| crystal | symmetry | system | method | remark | result |
|---|---|---|---|---|---|
| Hg3SnZnTe5 | R3m | - | PET-OMat-S (machine-learned potential) | without LO-TO splitting | highest-frequency Γ mode without LO–TO splitting 134 cm⁻¹ |
| Cs₃Ag₂I | P4/mmm, #123 | +3% uniaxial strain along [100], other dimensions held | MACE-MPA-0 (machine-learned potential) | - | E_strained − E_unstrained 2.285 meV/atom; uniaxial normal stress (compression negative) 0.501 GPa |
| FePd₂Al₃ | P4/mmm, #123 | - | MACE-MPA-0 (machine-learned potential) | - | cell volume per atom 13.4 Å³ per atom |
| C₁₅H₂₆O₃S | P1, #1 | at 1.5 GPa | r²SCAN+D3(BJ) | doubtful | directionally averaged hole effective mass (harmonic mean) 6.347 mₑ |
| VCrIr₆ | P4/mmm, #123 | - | revTPSS | doubtful: it includes the strain energy of another functional's geometry | formation energy -0.34 eV/atom |
| Cd₂Zn₄S₃Se₃ | P3m1, #156 | - | PBEsol | - | formation energy -0.64 eV/atom |
| CuAsN₂ | Fdd2, #43 | I-4 order | PBEsol | - | relative energy vs. I-42d ordering 0.000 meV/atom |
| YGa3 | Pm-3m | -1% biaxial strain in the (001) plane | r2SCAN | - | density ρ 6.576 g/cm³; mean nearest-neighbour distance 2.972 Å; shortest Ga–X distance (X in the first shell) 2.972 Å; longest Ga bond length in the first coordination shell 2.993 Å; strain along the (001) plane normal 0.396 % |